Calculated properties

| Compound | Symmetry | System | Method | Result |
|---|---|---|---|---|
| hafnium zirconium tantalum sulfide HfZrTaS₆ | P312, no. 149 | neutral Zr self-interstitial, periodic cell with 27 atoms | HSE03 | density of states within about 0.4 eV of the Fermi level 0.342 states/eV per atom |
| Mg-Nb-Co compound Mg₃NbCo₈ | P3m1, no. 156 | - | r2SCAN | density of states within about 0.4 eV of the Fermi level 0.848 states/eV per atom; spin polarisation near the Fermi level -49.19 %; largest spin moment on one atom 1.849 μB |